Simulation summary

compound	space group	system	functional	result	expt.
TiSn2Se6	R-3	-	PBE+D3(BJ)	N(E) within ~0.2 eV of EF 0.438 states/eV per atom	-
GeAsSe	-	neutral Ge_As defect in a sheet, 24-atom cell	PBE+D3(BJ)	conduction band minimum below the vacuum level 4.9 eV	-
tetragonal BaFe2As2	I4/mmm	-	PET-OMat-S (machine-learned potential)	formation energy from the elements -0.5 eV atom⁻¹	-
trigonal LuF3	P-3m1, No. 164	(10-10) surface, 16.5 Å film	PBE+D3(BJ)	valence band maximum below the vacuum level 8.8 eV	-
Nowotny–Juza ZnLiN	-	Hg_Li defect, 1 in 16	DFT-PBEsol	substitution energy E_sub 5.2 eV	-
hexagonal FeGe	P6/mmm	(10-10) surface, 14.3 Å film	DFT-PBE	vacuum work function 4.4 eV	-
hexagonal Nb3S4	P63/m, No. 176	(0001) surface, 5.0 Å film	r2SCAN+SOC	N(E) within ~0.2 eV of EF 0.385 states/eV per atom	-
zinc-blende AlAs	F-43m	-	HSE06@PBE	computed largest eigenvalue gap in the neighborhood of the Fermi level 2.089 eV; computed energy gap between occupied and unoccupied states 2.089 eV	band gap = 2.15 eV (zinc blende, 300 K, indirect)